bare CoSi2(111), ending in a Si-Co-Si trilayer, Si atom (bonded to 2 F, and to Co and Si of the surface) of intact adsorbed SiF2, coverage 0.91 per nm² / r²SCAN ΔSCF on r²SCAN+rVV10 geometries (remark: not checked against measurements) / Si 2p3/2 binding energy shift relative to Si bonded to 2 F in gas-phase SiF2, with the work function of the adsorbate-free surface added: -3.79 eV / initial-state component of the Si 2p3/2 XPS chemical shift with respect to Si coordinated by 2 F in gaseous SiF2, after addition of the adsorbate-free substrate's work function: 0.62 eV / relaxation contribution to the Si 2p3/2 chemical shift relative to Si bonded to 2 F in the free SiF2 molecule, after addition of the adsorbate-free substrate's work function: -4.41 eV
amorphous GaZnO_x (Ga/Zn = 1/5), O atom (bonded to 1 Ga and 2 Zn; 3.28 Å from the defect) at an O vacancy holding one H (charge -1; as H on metal; the missing O was bonded to 1 Ga and 3 Zn; nearest metals Zn at 1.4 Å, Zn at 1.9 Å, Zn at 2.0 Å, Ga at 2.3 Å and Zn at 3.3 Å) / r²SCAN (remark: not checked against measurements; a learned potential made the glass; it may ionize in a larger cell; metals trap two of the electrons, and in HSE06 such forms are almost never as stable as charge +1; without the cell's charged background, about 0.2 eV higher per unit of positive charge; with the core hole its sign may differ) / initial-state O 1s core-level shift (CLS) from the mean O binding energy in the defect-free film: -0.41 eV / O 1s BE shift (initial state only, same atom, defective minus pristine): 0.03 eV
Cu (111), bare, reaction HfCp2Cl2 → Hf(C5H5)2Cl* + Cl* (HfCp2Cl2 = dichlorobis(cyclopentadienyl)hafnium) at a full inhibitor layer of acetylacetone (enol) (bound by Hacac → C5H7O2* + ½ H2; 2.7 per nm²), less one molecule per cell,, 1.48 nm² periodic slab, gas held at 10 Pa / transition-state theory on r²SCAN+rVV10 (remark: not checked against measurements; a lower path may exist; the inhibitors move aside, over an unknown barrier; with estimated vibrations) / Arrhenius activation energy for reaction from the adsorbed state (250 °C): 0.54 eV / lg(A/s⁻¹) for the forward reaction of the adsorbed reactant, T = 250 °C: 12.6 / lg(k/s⁻¹) for the reaction starting from the adsorbed state, 250 °C: 7.4 / common logarithm of the rate coefficient for the reverse process (per second) at 250 °C: 11.4 / log10(forward TOF / s⁻¹) at 250 °C, without the back reaction: 2.7
gas-phase dissociation IrCp(C2H4)2 → Ir(C2H4)2 + Cp / B2GP-PLYP-D3(BJ)//ωB97X-D3(BJ) (remark: not checked against measurements) / BDE at 0 K: 4.03 eV